At the HSE06 level, a near-interface Al-O bond (regular, non-defective) in the Al2O3/In0.5Ga0.5As(001) stack with the As-terminated substrate (1.0 Å into the amorphous Al2O3 from interface 1, the upper As-terminated (001) face of In0.5Ga0.5As against Al2O3, total charge 0, reaction: Al-O + NH3 → Al-NH2 + H-O) (remark: one path at one site in one model; the bonds that change differ from those named; an end point may not be fully relaxed; the products have a lower arrangement; not checked against measurements) shows a final-state energy relative to the isolated neutral site and gas-phase NH3 of 2.12 eV. At the RPBE level, an O vacancy near the interface of SiO2 on a Si0.75Ge0.25(001) layer strained to the Si lattice (2.0 Å into the amorphous SiO2 from interface 1, total charge 0, reaction: Si-Si + NH3 → Si-NH2 + H-Si) (remark: one path at one site in one model; an end point may not be fully relaxed; may include a change elsewhere in the stack; the path dips below its end; not checked against measurements) shows a final-state energy relative to the isolated neutral site and gas-phase NH3 of 0.82 eV.